With PBEsol, we obtain for Hf4N [Cmmm, #65] a density of states within about 0.4 eV of the Fermi energy of 0.635 states/eV per atom.
Calculations on neutral antisite Ni on the Fe sublattice in Fe2Ni7 [P-62m, #189] (cell size N_atoms = 27) with PBEsol yield a density of states within about 0.4 eV of the Fermi energy of 1.154 states/eV per atom, a spin polarization around the Fermi energy of -54.03 %, a total spin moment ms of the cell of 26.9 μB and a maximum atom-resolved spin moment of 2.717 μB.